HSE06 predicts that N on O's site next to S on O's site in wurtzite ZnO (space group P63mc) (charge 0, spin 1/2, about Cs symmetry, nucleus: Zn with 2 O at 1.95 Å, 1 N at 1.98 Å and 1 S at 2.26 Å, 1.98 Å from the atom with the most spin) (remark: the isotropic part lacks core polarization) has an isotropic ⁶⁷Zn hyperfine coupling a of -18.2 MHz and an axial ⁶⁷Zn hyperfine coupling b (A∥ = a + 2b) of 6.38 MHz.